With DFT-PBEsol, we obtain for VTi₃CN (#44) a Debye temperature from elastic constants of 674.0 K. Calculations on TaAgGa2 (P4/mmm) with optB86b-vdW yield a density of states within about 0.2 eV of the Fermi energy of 0.306 states/eV per atom. With r2SCAN+SOC, we obtain for AlTi₂W (#131) a formation energy from the elements of -0.15 eV per atom. With DFT-r2SCAN, we obtain for AlBNP (#25) (-3% biaxial strain parallel to (010)) an a of 2.713 angstrom, a b-axis length of 3.447 angstrom, a lattice constant c of 4.628 angstrom, a density of 3.175 g/cm3, an average nearest-neighbor distance of 1.780 angstrom and a shortest bond length from Al to its first coordination sphere of 1.908 angstrom. With SevenNet-l3i5 (machine-learned potential), we obtain for Mo₅Ta (#65) an average volume per atom of 16.2 Å^3/atom. Calculations on SrBa₂O₃ (#71) (under uniaxial strain of +1.5% in the [010] direction) with DFT-HSE06 yield a calculated direct gap Eg,dir of 3.675 eV. Calculations on Na₂K₄AsSb (#187) with DFT-PBEsol yield a GH of 10.20 GPa, an E_VRH of 25.26 GPa, an elastic constant C11 of 32.91 GPa, an elastic constant C12 of 10.89 GPa and an elastic constant C13 of 7.19 GPa. With DFT-r2SCAN, we obtain for GaMo₂C (#12) (remark: without LO-TO splitting) a highest Γ-point phonon frequency of 605 cm⁻¹.